{"compound": "Mn2IrIn", "space_group": "No. 216", "method": "LDA (VWN)", "D(E) averaged from about 0.2 eV below to about 0.2 eV above E_F [states/eV per atom]": 0.729, "mean carrier speed at the Fermi energy [10⁵ m/s]": 3.038, "spin polarization near E_F [%]": -15.79, "largest local spin magnetic moment μ_spin [μ_B]": 3.360}
{"compound": "Zr2VS4Se2", "space_group": "No. 156", "system": "external pressure of 2 GPa", "method": "optPBE-vdW", "D(E) averaged from about 0.2 eV below to about 0.2 eV above E_F [states/eV per atom]": 0.373, "spin polarization near E_F [%]": -20.32, "largest local spin magnetic moment μ_spin [μ_B]": 0.946}
{"compound": "MoSi2", "space_group": "No. 123", "system": "constrained to the FeSi2 lattice", "method": "PBEsol", "D(E) averaged from about 0.2 eV below to about 0.2 eV above E_F [states/eV per atom]": 0.654, "mean carrier speed at the Fermi energy [10⁵ m/s]": 3.831}
{"compound": "alpha-WC", "system": "-1.5% (11-20) biaxial strain", "method": "HSEsol", "D(E) averaged from about 0.2 eV below to about 0.2 eV above E_F [states/eV per atom]": 0.097, "energy relative to the unstrained structure [meV/atom]": 15.02, "average in-plane stress (σ_xx + σ_yy)/2 (tensile > 0) [GPa]": -15.96}
{"compound": "W2Co2NiRh", "space_group": "C2", "system": "+1.6% biaxial strain in the (001) plane", "method": "HSE06", "D(E) averaged from about 0.2 eV below to about 0.2 eV above E_F [states/eV per atom]": 0.547, "energy relative to the unstrained structure [meV/atom]": 10.93, "average in-plane stress (σ_xx + σ_yy)/2 (tensile > 0) [GPa]": 8.348}
{"compound": "HfNbSe2Te2", "space_group": "No. 12", "system": "+0.5% (100) biaxial strain", "method": "HSE06", "D(E) averaged from about 0.2 eV below to about 0.2 eV above E_F [states/eV per atom]": 0.317}
{"compound": "TiRu5Al4", "space_group": "P4/mmm", "system": "at 5 GPa", "method": "AM05", "D(E) averaged from about 0.2 eV below to about 0.2 eV above E_F [states/eV per atom]": 0.743}
{"compound": "CuZr2Sb3", "space_group": "No. 115", "system": "+2% biaxial strain in (001), no Poisson relaxation", "method": "LDA", "D(E) averaged from about 0.2 eV below to about 0.2 eV above E_F [states/eV per atom]": 0.532, "energy relative to the unstrained structure [meV/atom]": 12.35, "average in-plane stress (σ_xx + σ_yy)/2 (tensile > 0) [GPa]": 4.542}
{"compound": "SrAlO3", "space_group": "No. 221", "method": "PBEsol", "D(E) averaged from about 0.2 eV below to about 0.2 eV above E_F [states/eV per atom]": 0.767}
{"compound": "NiSi", "space_group": "Pmmn", "system": "+3.38% shear strain between [001] and [010]", "method": "N12-SX", "D(E) averaged from about 0.2 eV below to about 0.2 eV above E_F [states/eV per atom]": 0.184, "mean carrier speed at the Fermi energy [10⁵ m/s]": 7.977}
{"compound": "anti-NiAs-type NbN", "system": "[11-20] axis strained uniaxially by -1.5%", "method": "HSE06", "D(E) averaged from about 0.2 eV below to about 0.2 eV above E_F [states/eV per atom]": 0.132}
{"compound": "Hf2Zr2Al3", "space_group": "No. 191", "system": "+2% (0001) biaxial strain", "method": "N12", "D(E) averaged from about 0.2 eV below to about 0.2 eV above E_F [states/eV per atom]": 0.476, "energy relative to the unstrained structure [meV/atom]": 11.43, "average in-plane stress (σ_xx + σ_yy)/2 (tensile > 0) [GPa]": 4.903}
{"compound": "Ti3VC2N2", "space_group": "No. 166", "system": "constrained to the Ti3TaC2N2 lattice", "method": "N12", "D(E) averaged from about 0.2 eV below to about 0.2 eV above E_F [states/eV per atom]": 0.452}
{"compound": "Ti3SbTe6", "space_group": "No. 148", "system": "constrained to the Ti3VTe6 lattice", "method": "vdW-DF-cx", "D(E) averaged from about 0.2 eV below to about 0.2 eV above E_F [states/eV per atom]": 0.739}
{"compound": "SiGe2", "space_group": "P6222", "method": "LDA", "D(E) averaged from about 0.2 eV below to about 0.2 eV above E_F [states/eV per atom]": 0.412}
{"compound": "Zn2PbTe4", "space_group": "No. 121", "system": "constrained to the Zn2GeTe4 lattice", "method": "LDA", "D(E) averaged from about 0.2 eV below to about 0.2 eV above E_F [states/eV per atom]": 0.325}